First-principles data

formula	symmetry	case	functional	remark	result
HfZrO4	Pc	La_{Hf}-W_{Hf}, polar orthorhombic phase, Hf and Zr in alternate (001) planes, charge -1, spin 1, about C1 symmetry, nucleus: Zr with 7 O at 2.01 to 2.34 Å, 3.44 Å from the atom with the most spin	r2SCAN on HSE06 geometries	not checked against measurements	C_Q(⁹¹Zr) 18.8 MHz
amorphous GaZnO_x (Ga/Zn = 5/1)	-	O atom (neighbours Ga at 1.85 Å (which has 4 O), Ga at 1.89 Å (5 O), Ga at 2.06 Å (6 O)), quenched, defect-free, sample ID 6, 1 eV broadening applied, energy calibrant: measured ZnO peak	r2SCAN with half a core hole	such values missed their lab check; a learned potential made the glass	O K-edge absorption onset at a cross section of 0.25 Mb 532.60 eV; O K-edge XAS centroid (528–548 eV) 539.03 eV; energy position of peak 1 of 4 in the O K-edge X-ray absorption near-edge structure 535.3 eV; E_peak (O K-edge XAS, 2nd of 4 peaks) 538.0 eV; O K-edge XAS peak energy E_peak (3rd of 4) 541.0 eV; O K-edge XANES peak energy (peak 4 of 4) 543.2 eV
H-terminated Si(100)-(2×1) with one H per dimer atom	-	reaction Si-H* + TaF5 → Si-TaF4* + HF (ligand exchange on a hydrogen-ended surface), simulation box cross-sectional area: 1.18 nm2	transition-state theory on r2SCAN+rVV10	not checked against measurements; the products lie above the transition state	log_10 r for barrier crossing from the gas phase (r in s⁻¹ per unoccupied site, p = 1 Torr, T = 100 °C) -13.3; log_10 r for barrier crossing from the gas phase (r in s⁻¹ per unoccupied site, p = 1 Torr, T = 200 °C) -10.2; log_10 r for barrier crossing from the gas phase (r in s⁻¹ per unoccupied site, p = 1 Torr, T = 300 °C) -8.1; log_10 r for barrier crossing from the gas phase (r in s⁻¹ per unoccupied site, p = 1 Torr, T = 400 °C) -6.6; log10(k_f/s⁻¹) at 100 °C starting from the adsorbed pre-reaction complex -8.9; log10(k_f/s⁻¹) at 200 °C starting from the adsorbed pre-reaction complex -4.3
third transition state in the aqueous cleavage of the Si-N bond of Si(NH2)(OH)2-N(SiH3)2 (a cluster model of silicon nitride) by OH⁻ with N(CH3)4⁺	-	3 further explicit waters, etchant at 1 mol/L, its parts already together, associative path; at this point: H transfer	ωB97M-V/SMD//B3LYP-D4	-	Si-N Wiberg bond order (bond to the leaving group) 0.58; IAO charge on the central Si atom 1.78 e; intrinsic atomic orbital (IAO) charge of the departing nitrogen -1.32 e
the reactant complex of the gas-phase protolysis ReCl5 + N2H4 → Re(NH2NH)Cl4 + HCl	-	triplet	PBE0-D3(BJ)//ωB97X-D3(BJ) (ωB97X-V for some structures)	not checked against measurements; strong spin-orbit coupling is left out	enthalpy change from the free reactants at 298 K -128.1 kJ mol⁻¹
bare Ir(111)	-	ordered monolayer of the sulfonic acid C8H18O3S (R-SO3H → RSO3* + ½ H2, R = octyl), 4.49 molecules per nm², 2 per cell	rev-vdW-DF2	-	number of gauche defects in the tails 0 per cell; average number of bonds formed with the substrate 2.5 per molecule; mean bond length between adsorbate O and surface Ir 2.24 Å
bare Rh(111) following bromine adsorption, 16.1 × 10¹⁴ cm⁻² Br added	-	removal of one surface atom as RhBr3(g), periodic surface cell, 0.75 nm² in area	r2SCAN+rVV10	not checked against measurements; a rebuilt layer, which a real surface needn't reach; an upper bound; r2SCAN+rVV10's magnetism here may be an artefact	lowest removal energy found among the sites, with any ligands supplied by the surface 2.93 eV
a-InGaZnO4 (6.9 OH/nm²)	-	band of the Mo-O stretch of O bonded to Ga and Mo (mixed with the Ga-O stretch of O bonded to Ga and Mo; bend of OH bonded to two Zn; one mode per cell) at the reacting site before the step O-MoO2Cl* + H2O → O-MoO2(OH)* + HCl (earlier: MoO2Cl2 binds at O-H and loses Cl as HCl), computational cell 1.2 nm² in area	rev-vdW-DF2	not checked against measurements; one small patch, and a learned potential made the glass	out-of-plane IR intensity per cell 7.9 km/mol
amorphous mixed oxide of indium, gallium and zinc in the atomic proportions 4:1:1	-	In atom (with a share of the trapped electrons; neighbours O at 2.08, 2.13, 2.27 and 2.44 Å; nearest metal In at 2.90 Å; 1.73 Å from the defect) at an O vacancy (charge 0; the missing O was bonded to 3 In; nearest metals In at 1.7 Å, In at 2.1 Å, In at 2.5 Å, In at 3.1 Å and In at 3.1 Å)	r2SCAN ΔSCF	not checked against measurements; a learned potential made the glass; it may ionize in a larger cell	In 3d binding energy relative to the average for indium in the defect-free film -0.23 eV
bare monoclinic ZrO2(-111)	-	C atom (bonded to 2 F and C, and to O of the surface) of intact adsorbed hexafluorobutadiene, coverage 0.75 per nm²	HSE06 ΔSCF on r2SCAN+rVV10 geometries	its lab check passed, but had no case like this; at best metastable, as a reacted form is lower	C 1s binding energy (referenced to the vacuum level of the adsorbate-free surface, calibrated to one measured line) 296.18 eV
RuSi	Pm-3m	dissolved Ti, chemical potentials bounded by the elemental phases or spontaneous vacancy formation, competing compounds not considered	optB86b-vdW on r2SCAN geometries	not checked against measurements	Ru-rich equilibrium activation enthalpy of interstitial diffusion, with its most stable site as the zero of energy 8.66 eV; Si-rich equilibrium activation enthalpy of interstitial diffusion, with its most stable site as the zero of energy 8.06 eV
reaction WOF4(g) + SiH2Cl2(g) → WO(SiHCl2)F3(g) + HF(g)	-	-	ωB97X-D3(BJ) (ωB97X-V for some structures)	-	entropy of the singlet transition state relative to the separated reactants at 298 K and 1 bar -152.9 J/(mol K); ZPE contribution to ΔH‡ relative to the separated reactants on the singlet surface -4.7 kJ mol⁻¹
clean Ge(100)-p(2×2) surface with asymmetric dimers	-	C atom (bonded to H, 2 C and Mg; C-C 1.37 to 1.45 Å, C-Mg 2.52 Å; one of 2 alike) of intact adsorbed MgCp2, coverage 0.78 × 10¹⁴ cm⁻²	r2SCAN ΔSCF on r2SCAN+rVV10 geometries	not checked against measurements; partly dissociated, with a bond stretched by over 18%; less sure, as electrons probably drifted into a level that the hole pulls down	ΔBE(C 1s) vs. C bonded to H, 2 C and Mg in MgCp2(g) -0.77 eV; ΔE_FS(C 1s) relative to C bonded to H, 2 C and Mg in gaseous Mg(C5H5)2 -1.87 eV
the reaction Zr(C2H5)F3* → Zr(C2H4)F3* + H* on Al-terminated D023-ZrAl3(110)	-	-	rev-vdW-DF2	this method missed its lab check; the barrier may be too low, as DFT didn't follow the whole path	forward activation barrier from the adsorbed reactant 0.58 eV
(001)-oriented polar orthorhombic ZrO2 (space group Pca2_1) between short-circuited (110)-oriented molybdenum electrodes	-	8 cation planes thick, bcc Mo strained to fit the film, abrupt single-domain model, polarization counted from cubic fluorite, with 1/2 N added for each outermost cation at its top interface, polarized away from the top interface, at the interface that the polarization points away from	r2SCAN+rVV10	not checked against measurements	z(outermost O) − z(outermost cations) in the film (z pointing outward) 1.69 Å
reaction MoH2Cp2* → MoH2(cyclo[CCHCHCHCH])(Cp)* + H* on Mo(110) precovered with 6.8 O per nm²	-	slab area 1.75 × 10⁻¹⁴ cm² per cell	harmonic transition-state theory on r2SCAN+rVV10//rev-vdW-DF2	the same calculation in rev-vdW-DF2 missed its lab check on clean surfaces' barriers; may be too fast, as any rise to the separated fragments isn't counted	log10 of the reactive sticking coefficient at 300 °C, neglecting site blocking by the layer 0.0
Ge_W in a-W36Si14N50	-	mean across local environments, one per site	r2SCAN meta-GGA	a learned potential made the glass	q_Bader(Ge) 0.77 e; atoms-in-molecules (AIM) volume of Ge 13.7 Å^3; Ge magmom 0 μ_B; nearest-neighbor distance of Ge 1.96 Å
amorphous InGaO_x (In/Ga = 1/5)	-	Ga atom (bonded to 4 O; 3.47 Å from the defect) at an O vacancy (charge 0; the missing O was bonded to 1 In and 2 Ga; nearest metals Ga at 1.4 Å, In at 1.7 Å, Ga at 2.6 Å, Ga at 3.5 Å and Ga at 3.5 Å)	r2SCAN meta-GGA	such values missed their lab check; a learned potential made the glass; includes a lasting rearrangement of the glass	nuclear quadrupole coupling constant C_Q of ⁷¹Ga 11.7 MHz; quadrupolar asymmetry parameter η_Q 0.76
clean (111)-oriented Cu2O surface	-	C atom (bonded to H, 2 C and Ru; one of 6 alike) of intact adsorbed Ru(EtCp)2, coverage 0.81 × 10¹⁴ cm⁻²	r2SCAN ΔSCF on r2SCAN+rVV10 geometries	not checked against measurements; another termination may be more stable; the surface is metastable, as it has a lower form	core-level C 1s binding-energy shift (relative to C bonded to H, 2 C and Ru in gaseous Ru(EtCp)2, a mean over 6 such atoms) 0.18 eV; initial-state part of the C 1s shift (relative to C bonded to H, 2 C and Ru in gaseous Ru(EtCp)2, a mean over 6 such atoms) 1.41 eV; final-state (screening) part of the C 1s shift (relative to C bonded to H, 2 C and Ru in gaseous Ru(EtCp)2, a mean over 6 such atoms) -1.23 eV
formation of 2 OH* from H2O* and O* on the Si/Ti-terminated (0001) facet of Ti5Si3	-	-	harmonic transition-state theory on rev-vdW-DF2	this method missed its lab check on barriers; the program warned about an electronic state; the barrier may be too low, as DFT didn't follow the whole path	log10 of the site-normalized backward rate constant in s⁻¹ at unit coverages, 300 °C 2.9
the gas-phase oxidative addition Ir(hfac)(CO)2 + N2H4 → Ir(hfac)(NH2)2(CO)2	-	hfac: hexafluoroacetylacetonate	transition-state theory with Eckart tunneling on ωB97M-V//ωB97X-D3(BJ)	this method missed its lab check on rates; spin-contaminated; may be far slower at low pressure	log₁₀ reaction probability per collision (100 °C, high-pressure limit) -30.7; log₁₀ reaction probability per collision (200 °C, high-pressure limit) -25.3; log₁₀ reaction probability per collision (300 °C, high-pressure limit) -21.8; log₁₀ reaction probability per collision (400 °C, high-pressure limit) -19.3
Ge4Se3S	P-1	Bi on Se's site, an ordered alloy, on the 2i site with 3 Ge neighbours at a mean 2.57 Å, with the pure elements as reservoirs	rev-vdW-DF2 with HSE06 band edges	not checked against measurements	defect formation enthalpy with the Fermi energy at midgap 1.65 eV; most stable charge state with the Fermi level at midgap -1 e
Ge4SeS3	P-1	Sb on Ge's site, an ordered alloy, on the 2i site with 3 S neighbours at a mean 2.44 Å	HSE06 hybrid DFT	-	distance between Sb and its nearest neighbor S in the +1 charge state 2.49 Å; Sb off-site displacement, q = +1 0.04 Å; distance between Sb and its nearest neighbor S in the -1 charge state 2.54 Å; Sb off-site displacement, q = -1 0.74 Å
shorted capacitor of tetragonal (P4mm) BaTiO3 (001) on SrO-ended SrRuO3(001) and under Al(001)	-	film of 17 cation planes, TiO2-terminated on both sides, cubic SrRuO3 perovskite and fcc aluminum adopting the film's in-plane lattice, abrupt single-domain model, polarized away from the top interface	PBEsol on r2SCAN+rVV10 geometries	the same calculation in HSE06 missed its lab check; an electrode reconstructed; sensitive to spin; carriers spilled into the film in r2SCAN+rVV10, so barriers and fields reflect a pinned band edge, not the interface	n-type SBH (polarization away from the interface) -0.30 eV; n-type Schottky barrier with polarisation pointing towards the interface 0.04 eV; E_F − E_V at the interface that the polarisation points away from 2.13 eV; hole barrier height for polarization directed toward the interface 1.79 eV
zinc-blende GaP	-	H_{i}-H_{i}, charge 0, D2d symmetry, local vibrational mode: the 2nd highest of 3, mainly a rattling of the whole H2 molecule, 2-fold degenerate	HSE06 at r2SCAN's lattice	-	harmonic vibrational frequency (64-site supercell, single k-point) 827 cm⁻¹
tin-doped GaAs (F-43m) with a dopant concentration of 6.9×10²⁰ atoms/cm³ (3.12% of the arsenic replaced)	-	periodic dopants in charge state q = 0, undoped lattice parameters from r2SCAN, w/o SOC	HSE06 on r2SCAN geometries	not checked against measurements	E_V − E_F (undoped host with the same number of holes in jellium) 0.232 eV
F-terminated amorphous HfO2 (6.7 F nm⁻²)	-	Cl atom (bonded to Ti; Cl-Ti 2.20 Å) of intact adsorbed TiCl4, coverage 0.84 × 10¹⁴ cm⁻²	HSE06 ΔSCF on r2SCAN+rVV10 geometries	not checked against measurements; one small patch, and a learned potential made the glass; the surface is metastable, as it has a lower form; a bond of the surface opens	ΔBE(Cl 2p3/2) vs. Cl bonded to Ti in TiCl4(g) -2.33 eV
reaction [Pt(C2H3O2)(H2O)3]⁺ + C2H3O2⁻ ⇌ [Pt(C2H3O2)2(H2O)2] + H2O in water	-	ligand, in any protonation state: acetate	ωB97M-V/SMD//B3LYP-D4 with no outer waters	this method missed its lab check; the method's mean absolute error on like measurements is 9.3 log units	log stability constant (log₁₀ K) at 25 °C 11.7; standard Gibbs energy of reaction (Δ_rG°) at 25 °C -66.7 kJ mol⁻¹
surface reaction Si(CH3)(CHCH2)* → SiCHCH2* + CH3* on θ-phase CuAl2(101) (Al/Cu termination)	-	-	r2SCAN+rVV10//rev-vdW-DF2	not checked against measurements; the surface itself rearranges	surface reaction energy ΔE, each adsorbate in its own cell 0.03 eV
clean (100)-oriented MgO surface	-	O atom (bonded to H and C, and to Mg of the surface; donating an H bond to O) of intact adsorbed hexafluoroacetylacetone (enol), coverage 0.71 × 10¹⁴ cm⁻²	HSE06 ΔSCF on r2SCAN+rVV10 geometries	its lab check passed, but had no case like this; at best metastable, as a reacted form is lower; a bond of the surface opens	O 1s binding energy (referenced to the vacuum level of the adsorbate-free surface, calibrated to one measured line) 536.86 eV; O 1s BE shift from the substrate signal 3.17 eV
a single Mg adatom at an A step (with a square microfacet) of Mg(0001)	-	-	transition-state theory on RPBE with r2SCAN+rVV10's prefactor	the same calculation in r2SCAN+rVV10 missed its lab check on barriers; only a scale, as the barrier is under 3 kT	hop frequency per pathway for crossing the descending step at 25 °C 2.5e+11 s⁻¹; hop frequency per pathway for crossing the descending step at 100 °C 4.3e+11 s⁻¹; hop frequency per pathway for crossing the descending step at 250 °C 8.1e+11 s⁻¹; hop frequency per pathway for crossing the descending step at 400 °C 1.1e+12 s⁻¹
the reaction H2* + Cl* → HCl* + H* on Al/Sc-terminated Al3Sc(111) precovered with 8.6 Cl per nm²	-	1.16 nm² cell	harmonic transition-state theory on optB88-vdW//rev-vdW-DF2	the same calculation in rev-vdW-DF2 missed its lab check on clean surfaces' barriers	lg(k_f/s⁻¹) at 200 °C, site-normalised, unit coverages -4.5; lg(k_f/s⁻¹) at 300 °C, site-normalised, unit coverages -2.0; lg(k_f/s⁻¹) at 400 °C, site-normalised, unit coverages -0.3; log10 of the site-normalized backward rate constant in s⁻¹ at unit coverages, 300 °C 7.5